1. W₂Al in I4/mcm: HSE calculated VBM–CBM gap 0.00 eV
2. Cs2CaMgF6 in Fm-3m: GGA-PBEsol Voigt–Reuss–Hill shear modulus 34.74 GPa, aggregate Young's modulus Y (VRH) 87.70 GPa, stiffness matrix element C11 108.6 GPa, stiffness matrix element C12 37.87 GPa, stiffness matrix element C44 34.33 GPa
3. In3BP3Sb in Amm2: r²SCAN V/N 23.8 Å³/atom
4. Sn₂SiGe₃ in Imm2: GGA-PBEsol V/N 26.0 Å³/atom
5. Y2PSb in P4/mmm: MACE-MPA-0 (machine-learned potential) lowest zone-centre optic mode frequency (negative when imaginary) 67.36 1/cm
6. Ga₄Al₂P₃As₃ in P4̄m2, +4.5% uniaxial strain along [100]: GFN1-xTB (tight binding) strain energy 11.19 meV atom⁻¹, uniaxial normal stress (compression negative) 3.493 GPa
7. La₄IrIn₃ in Pmm2: MACE-MPA-0 (machine-learned potential) (remark: doubtful: it relaxed to a cell whose proportions differ from the given one's by over 8%; without LO-TO splitting) top zone-centre optical mode 145 1/cm
8. TiMo3S6Te2 in P3m1, +1.5% biaxial strain in the (0001) plane: LDA V/N 19.3 Å³/atom